[HSE06+D3(BJ)] Hf4ZrS9Se in P3m1, neutral Hf self-interstitial, 60-atom simulation cell, with respect to the elemental phases (remark: doubtful: it includes the strain energy of another functional's geometry): E_f = -1.09 eV
[LDA+U] clinopyroxene MgGeO3 in C2/c, Ni substituting for Mg (site 1 of 2), 1 in 8: total magnetic moment per cell = 2 μ_B, maximum spin magnetic moment on a single atom = 1.735 μ_B
[r²SCAN+D3(BJ)] MgCd4Se5 in I-4, (100) surface, 14.4 Å film: calculated minimum direct energy gap = 1.067 eV
[r2SCAN meta-GGA] KMnCl3 (potassium manganese trichloride) in P-1, substitutional Fe on the Mn site, substituted fraction x = 1/6: length of lattice vector a = 5.915 Å, unit-cell parameter b = 7.517 Å, cell parameter along the c axis = 8.080 Å, average of the 4 shortest interatomic distances from the doping site = 2.315 Å, ΔV/V (per-atom volumes) = -1.085 %
[r²SCAN+rVV10] Na2AgBi3ZrS8 in C2/m: hole effective mass mh* harmonically averaged over directions = 0.345 m_e
[DFT (PBEsol)] Hf3Zr3CoIn2 in P-62m: density of states within about 0.4 eV of the Fermi energy = 1.036 states/eV per atom
[HSE06 hybrid DFT] (11-20)-oriented KRuTeO6 surface in P312, 10.4 Å slab (remark: not the ground state): specific surface energy = 0.49 J/m2
[r2SCAN meta-GGA] Co4PdPt5Ni2 in P1: density of states within about 0.4 eV of the Fermi energy = 0.838 states/eV per atom, spin polarization near the Fermi level = -60.10 %, maximum spin magnetic moment on a single atom = 2.174 μ_B, alloy formation enthalpy from the Cm parent compounds Co2Pd3Ni and Co2Pt3Ni = -6.583 meV/atom